DFT results

When the reaction O-H* + Ru(EtCp)2 → O-Ru(EtCp)* + EtCpH (Ru(EtCp)2 = bis(ethylcyclopentadienyl)ruthenium) at a full inhibitor layer of pivalic acid (bound by tBuCOOH + OH* → C5H9O2* + H2O; 2.8 per nm²) on amorphous SiO2 surface bearing 4.1 OH groups per nm² (cell footprint 1.45 nm²) is calculated with optB88-vdW//r2SCAN+rVV10 (remark: not checked against measurements; one patch of a glass that a learned potential made; the slab has a lower form), the transition-state level, with the zero of energy at the separated reactants is 2.19 eV, the energy barrier with respect to the adsorbed state is 3.14 eV, the ΔE_rxn (separated reactants → adsorbed products) is 1.44 eV and the reaction energy between isolated reactants and isolated products is 1.64 eV.